DFT results

Within RPBE//r2SCAN+rVV10, the reaction PhPO3H2 → C6H6O3P* + H* (by O-H scission, with the H going to the surface's N; PhPO3H2 = phenylphosphonic acid) on pristine TiN(100) (1.16 nm² surface unit cell) (remark: not checked against measurements) is found to have a reaction energy (from the separated reactants to the adsorbed products) of -0.71 eV. The complex formed by Mg substituting for Si and a vacancy on the N sublattice in beta-Si3N4 (at the N site with 3 Si neighbors (average distance 1.73 Å), spin moment 1 μB in the 0 charge state and 0 μB in the -1 charge state) was studied in r2SCAN (remark: one charge is never the lowest (negative U); such barriers missed their lab check, and real ones can be far lower), where its classical capture barrier from the configuration-coordinate curves (electron capture at charge 0) equals 1.70 eV. wurtzite Al0.75Sc0.25N with In on 4.17% of the cation sites (stress-free, one quasi-random Al34Sc12In2N48 cell, single domain) was studied in LDA (remark: not checked against measurements), where its elastic constant C11 equals 319 GPa, its elastic constant C12 equals 151 GPa, its elastic constant C13 equals 134 GPa, its elastic constant C33 equals 238 GPa and its elastic constant C44 equals 98 GPa. Within PBEsol (partly with r2SCAN force constants) + T-matrix and Boltzmann transport, Gd substituting for Al in alpha-Al2O3 in No. 167 (isotropic average, with 1e20 neutral defects per cm³) (remark: the same calculation in r2SCAN missed its lab check; may not be converged in the phonon mesh) is found to have a lattice thermal conductivity at 300 K (with only the defect's mass change) of 26.6 W/(m K) and a lattice thermal conductivity at 300 K (with only the defect's force-constant change) of 28.4 W/(m K). Within r2SCAN with semicore states, an O atom (bonded to 3 In at 2.07 to 2.17 Å) in amorphous In-Ga-Zn oxide (In:Ga:Zn = 2:1:1) (defect-free, quenched sample 1) (remark: such values missed their lab check; a learned potential made the glass) is found to have a quadrupole coupling C_Q of ¹⁷O of 4.31 MHz. the gas-phase reaction HfCp2Cl2 + cyclo[NHSiH2NHSiH2] → Hf(NHSiH2NHSiH2(cyclo[CHCHCHCHCH]))CpCl2 (second reactant: a molecular model of a silazane ring of two Si; surface modeled: silicon nitride) was studied in PW6B95-D3(BJ)//ωB97X-D3(BJ) (remark: not checked against measurements; a structure keeps a stray imaginary mode), where its activation enthalpy at 298 K (from separated reactants, singlet path) equals 94.9 kJ/mol. A Ga atom (neighbours O at 1.86, 1.93, 1.95, 1.96 and 2.00 Å; nearest metal Ga at 2.81 Å; 2.33 Å from the defect) at interstitial H (charge +1; as a hydroxyl; nearest metals Ga at 2.3 Å, Ga at 2.3 Å, Ga at 2.8 Å, Ga at 2.8 Å and Ga at 3.2 Å) in Ga2O3 in the amorphous phase was studied in r2SCAN (remark: such values missed their lab check; a learned potential made the glass), where its quadrupole coupling C_Q of ⁷¹Ga equals 9.4 MHz and its field-gradient asymmetry η equals 0.53. the reaction Al(CH3)3F* + RhF5* → Al(CH3)2F* + Rh(CH3)F5* on Al/Rh-terminated RhAl(110) was studied in RPBE//rev-vdW-DF2 (remark: this method puts whole depositions too far uphill), where its reaction energy (each species adsorbed separately) equals 0.25 eV. Within optB88-vdW//rev-vdW-DF2, surface-bound NO on the mixed Hf/N-terminated (100) plane of HfN (1.03 nm² surface supercell) (remark: not checked against measurements) is found to have a mean adsorption energy per adsorbate (negative if bound) (1.0 per nm²) of -3.13 eV, a mean adsorption energy per adsorbate (negative if bound) (1.9 per nm²) of -3.13 eV, a mean adsorption energy per adsorbate (negative if bound) (2.9 per nm²) of -3.13 eV, a mean adsorption energy per adsorbate (negative if bound) (3.9 per nm²) of -3.04 eV and a mean adsorption energy per adsorbate (negative if bound) (4.9 per nm²) of -2.88 eV. the gas-phase ligand exchange BBr3 + AlCl3 → BBr2Cl + AlBrCl2 was studied in ωB97M-V//ωB97X-D3(BJ) (remark: not checked against measurements), where its reaction enthalpy at 298 K equals -10.3 kJ/mol, its Gibbs energy of reaction at 100 °C and 1 bar equals -16.9 kJ/mol, its Gibbs energy of reaction at 200 °C and 1 bar equals -18.7 kJ/mol, its Gibbs energy of reaction at 300 °C and 1 bar equals -20.4 kJ/mol and its Gibbs energy of reaction at 400 °C and 1 bar equals -22.1 kJ/mol. Within PBEsol on rescaled r2SCAN geometries, an additional B atom in a-MoN (in one cell, at the highest saddle of the easiest endless path, with nearby atoms N 1.97, Mo 2.02, Mo 2.04, Mo 2.25, Mo 2.25, Mo 2.55 Å away, without zero-point energy) (remark: not checked against measurements; for H in metallic glasses such barriers are mostly above the measured ones; a learned potential made the glass) is found to have an activation energy of permeation (per atom, from α-rhombohedral B) of 2.32 eV and an activation energy of diffusion of 3.26 eV. The reaction [C2H3O2]* + Mo(C6H6)2 → [C2H3O2]Mo(C6H6)* + C6H6 at a full inhibitor layer of acetic acid (bound by AcOH → C2H3O2* + ½ H2; 7.4 per nm²), less one molecule per cell, on clean W(110) surface (supercell area 1.48 nm², p_gas = 10 Pa) was studied in transition-state theory on rev-vdW-DF2//r2SCAN+rVV10 (remark: not checked against measurements; a lower path may exist; from a constrained structure, not a true saddle; the top may be a constrained point on the way into the layer; the true top may be higher; with estimated vibrations), where its Arrhenius activation energy of the reaction from the adsorbed state (250 °C) equals 2.98 eV and its log10 of the rate constant of the reaction from the adsorbed state in s⁻¹ (250 °C) equals -16.7.